| crystal | space group | system | measured | method | E<sub>vac</sub> − E<sub>CBM</sub> [eV] |
|---|---|---|---|---|---|
| CuInS2 | R3m | (11-20) surface, 7.8 Å film | CuInS2 (chalcopyrite, I-42d): electron affinity 4.04 eV | LDA | 4.75 |
| (010)-oriented Ti<sub>2</sub>ZrSiO<sub>8</sub> surface | Cmmm | 9.7 Å film | - | r2SCAN | 5.49 |
| (010)-oriented CdMgS<sub>2</sub> surface | Pmc2<sub>1</sub> | 14.1 Å film | - | HSE06 | 3.71 |
| (100)-oriented Hg<sub>2</sub>MgTe<sub>3</sub> surface | Cmc2<sub>1</sub> | 13.7 Å film | - | HISS | 3.95 |
| (010)-oriented HgCd<sub>4</sub>Se<sub>2</sub>Te<sub>3</sub> surface | R3m | 9.0 Å film | - | HSEsol | 4.00 |
| (010)-oriented HfBa<sub>2</sub>OS<sub>3</sub> surface | Immm | 12.4 Å film | - | r2SCAN | 2.64 |
| AgCsBr<sub>2</sub> | - | slab model of the (100) surface, about 10 Å thick, with Cu for the outermost Ag | - | PBEsol | 2.94 |
| (100)-oriented MgBaS<sub>2</sub> surface | Pnma | 3.6 Å film | - | HISS+SOC | 2.03 |